| Formula | Space group | Case | Functional | Remark | ²⁷Al isotropic hyperfine coupling constant [MHz] | ²⁷Al dipolar hyperfine coupling b (A∥ = a_iso + 2b) [MHz] |
|---|---|---|---|---|---|---|
| α-aluminum(III) oxide | - | Fe_Al, charge -2, spin 3/2, about C3 symmetry, nucleus: Al with 6 O at 1.80 to 2.09 Å, 2.76 Å from the atom with the most spin, mean of 3 alike | PBEsol on HSE06 geometries | the isotropic part lacks core polarization | -0.89 | 0.89 |
| wurtzite AlN | P63mc | vacancy of Al, charge -1, spin 1, about Cs symmetry, nucleus: Al with 4 N at 1.87 to 1.93 Å, 1.87 Å from the atom with the most spin, mean of 2 alike | r2SCAN on HSE06 geometries | the isotropic part lacks core polarization | -13.4 | 0.35 |